DFT results

- C10H20I2Si2 [P-1]: r2SCAN+rVV10 shifted to the HSE06 gap threshold energy for direct absorption of 1 per micrometer 3.42 eV, computed absorption onset relative to the band gap 0.01 eV, threshold energy for direct absorption of 10 per micrometer 3.43 eV, direct optical absorption coefficient α at λ = 589 nm 0.00 per μm, limiting efficiency of a 0.5-micrometre-thick solar cell based on the direct absorption spectrum 1.6 %